When NiPt3Ge2 (space group Ibam, #72) is calculated with DFT (r2SCAN), the V/N is 14.8 Å3/atom.
When Sc3Co2In (space group P4/mmm, #123) is calculated with DFT (r2SCAN), the V/N is 17.9 Å3/atom.
We ran DFT (r2SCAN) on Na2LaInF8 (space group Pmmm) and found that its V/N is 13.5 Å3/atom.
When SrSn2Cl6·5H2O (space group C2/c, #15) is calculated with r²SCAN+rVV10, the V/N is 14.7 Å3/atom.
When BaPtAs2 (space group Cm, #8) is calculated with r²SCAN+rVV10, the V/N is 25.9 Å3/atom.
We ran r²SCAN+rVV10 on CsLuUS5 (space group Cmcm, #63) and found that its V/N is 26.7 Å3/atom.
We ran DFT (r2SCAN) on FePd14Au (space group Amm2) and found that its V/N is 15.0 Å3/atom.
When SrHf7O15 (space group P-1, #2) is calculated with DFT (r2SCAN), the V/N is 12.0 Å3/atom.
When BiGaAl2S6 (space group C2/c) is calculated with r²SCAN+rVV10, the V/N is 24.4 Å3/atom.
When K2NiVS4 (space group Fddd, #70) is calculated with DFT (r2SCAN), the V/N is 24.6 Å3/atom.
When CsAuBrCl2 (space group I4/mmm) is calculated with r²SCAN+rVV10, the V/N is 30.7 Å3/atom.
We ran r²SCAN+rVV10 on La6SeS5 (space group C2/m, #12) and found that its V/N is 25.7 Å3/atom.